Q: What does r2SCAN give for the (010) surface of Mn2Co3Si [Cmmm] (11.9 Å film)?
A: The surface energy is 2.05 J/m2.

Q: What does r2SCAN give for the (110) alpha-PbO2-type SnO₂ surface [Pbcn] (11.0 Å film)?
A: The surface energy is 1.50 J/m2.

Task: estimate the SevenNet-l3i5 (machine-learned potential) result for the (110) Heusler TiCu₂Al surface (8.4 Å film).
Answer: surface energy 1.57 J/m2

Task: estimate the HSEsol result for the (101̄0) Mn₆Ge₂P surface [P6̄2m] (21.9 Å film) (remark: doubtful: it includes the strain energy of another functional's geometry).
Answer: surface energy 1.46 J/m2

Task: estimate the r²SCAN+SOC result for the (100) SrAgZn₂In surface [Imm2] (4.3 Å film) (remark: doubtful: it includes the strain energy of another functional's geometry).
Answer: surface energy 0.79 J/m2

Q: What does SevenNet-l3i5 (machine-learned potential) give for the (110) surface of Mo2AsS2 [P21/m] (11.2 Å film) (remark: doubtful: the cell's symmetry or starting geometry may have kept it from a lower structure)?
A: The surface energy is 1.49 J/m2.

Task: estimate the SevenNet-l3i5 (machine-learned potential) result for the (100) TaNb₈ surface [I4/mmm] (19.6 Å film).
Answer: surface energy 2.19 J/m2

Task: estimate the r²SCAN+rVV10 result for the (100) surface of GaI2 [C2] (20.6 Å film).
Answer: surface energy 0.14 J/m2

Q: What does LDA give for the (101) Hf₅N₄ surface [I4/m] (11.5 Å film) (remark: doubtful: it includes the strain energy of another functional's geometry)?
A: The surface energy is 2.65 J/m2.

Task: estimate the r²SCAN+rVV10 result for the (112̄0) ilmenite-type CaSnO₃ surface (11.0 Å film).
Answer: surface energy 1.47 J/m2

Q: What does r2SCAN give for the (010) Li₂TiO₃ surface [C2/c] (8.6 Å film)?
A: The surface energy is 2.27 J/m2.

Task: estimate the HISS result for the (100) Zr₂N₂O surface [I4/mmm] (10.0 Å film) (remark: doubtful: it includes the strain energy of another functional's geometry).
Answer: surface energy 1.20 J/m2

Task: estimate the PBEsol result for the (101) Sc₂PdCu₂ surface [I4/mmm] (9.6 Å film).
Answer: surface energy 1.90 J/m2

Q: What does r2SCAN give for the (100) MgLaPd₂Zn surface [I4̄m2] (4.0 Å film)?
A: The surface energy is 1.08 J/m2.

Q: What does r2SCAN give for the (110) surface of IrCoPtAl [P4mm] (5.9 Å film)?
A: The surface energy is 2.09 J/m2.

Q: What does r2SCAN give for the (100) Ba₂ThS₆ surface [P4₂/nmc] (5.5 Å film)?
A: The surface energy is 0.47 J/m2.

Task: estimate the r²SCAN+D3(BJ)+SOC result for the (010) Rb₂SnZn₂Te₄ surface [C2/m] (4.4 Å film) (remark: doubtful: it includes the strain energy of another functional's geometry).
Answer: surface energy 0.30 J/m2

Q: What does r2SCAN give for the (111) PdIn₂ surface [Fm3̄m] (11.0 Å film)?
A: The surface energy is 0.86 J/m2.

Task: estimate the PET-MAD-S 1.6 (machine-learned potential) result for the (110) Mg₂ZnS₂Se surface [Cmc2₁] (6.0 Å film).
Answer: surface energy 0.53 J/m2

Q: What does r2SCAN give for the (101) ScV₂Ga₄ surface [I4/mmm] (12.0 Å film)?
A: The surface energy is 1.65 J/m2.

Q: What does r2SCAN give for the (100) Pt₂Pd₈Bi surface [C2/m] (13.8 Å film)?
A: The surface energy is 2.02 J/m2.

Q: What does r²SCAN+SOC give for the (100) surface of CdSbSe2I [C2/m] (13.5 Å film) (remark: doubtful: it includes the strain energy of another functional's geometry)?
A: The surface energy is 0.18 J/m2.

Q: What does rev-vdW-DF2 give for the (110) BaSrTe₂ surface [P4/mmm] (6.8 Å film) (remark: doubtful: it includes the strain energy of another functional's geometry)?
A: The surface energy is 0.37 J/m2.

Task: estimate the PET-OMat-S (machine-learned potential) result for the (101̄0) MgTiN₂ surface [R3̄m] (3.5 Å film).
Answer: surface energy 2.10 J/m2

Q: What does PET-MAD-S 1.6 (machine-learned potential) give for the (110) surface of Sc2TiZn3 [P4/mmm] (6.9 Å film)?
A: The surface energy is 1.62 J/m2.

Q: What does r²SCAN+D3(BJ)+SOC give for the (112̄0) InAl₃P₂Sb₂ surface [P3m1] (6.3 Å film) (remark: doubtful: it includes the strain energy of another functional's geometry)?
A: The surface energy is 0.76 J/m2.

Task: estimate the HSE06 result for the (010) CrPdAs surface [Pnma] (7.5 Å film) (remark: doubtful: it includes the strain energy of another functional's geometry).
Answer: surface energy 1.16 J/m2

Q: What does PET-OMAD-S (machine-learned potential) give for the (100) surface of MgHg4STe4 [I-4m2] (4.5 Å film)?
A: The surface energy is 0.17 J/m2.

Q: What does r²SCAN+SOC give for the (311) surface of L12 Pt3In [Pm-3m] (7.2 Å film) (remark: doubtful: it includes the strain energy of another functional's geometry)?
A: The surface energy is 1.75 J/m2.

Q: What does SevenNet-0 (machine-learned potential) give for the (112̄0) Ta₂WMoP₄ surface [P6̄m2] (8.1 Å film)?
A: The surface energy is 1.45 J/m2.

Q: What does PBEsol give for the (112̄0) Ge₂SeTe surface [R3m] (6.1 Å film)?
A: The surface energy is 0.45 J/m2.

Task: estimate the MACE-MPA-0 (machine-learned potential) result for the (100) Ca₂ScCu₉ surface [C2/m] (8.2 Å film).
Answer: surface energy 0.90 J/m2